{"formula": "orthorhombic RbFeOBr2", "sg": "Pbcm", "xc": "r²SCAN+rVV10", "largest atomic moment [μB]": 3.40, "magnetisation [T]": 0.00, "lead of parallel spins over the best other order [meV per magnetic atom]": -364}
{"formula": "orthorhombic ThCo2Ni3", "sg": "Cmmm", "xc": "r2SCAN", "largest atomic moment [μB]": 1.68, "magnetisation [T]": 0.48, "size of the spin polarisation at Fermi level [%]": 59, "lead of parallel spins over the best other order [meV per magnetic atom]": 19.3}